Calculations on CH$_{4}$ on fluorinated anatase-phase TiO$_{2}$(001) carrying 4.7 singly bonded terminal F per nm² (coverage 0.78 × 10¹⁴ cm⁻², molecular state) with r²SCAN+rVV10 (remark: the real surface's reconstruction is left out) yield a shortest non-bonded adsorbate C to surface Ti distance of 3.67 Å and a maximum change in C–H bond length upon adsorption of 0.002 Å.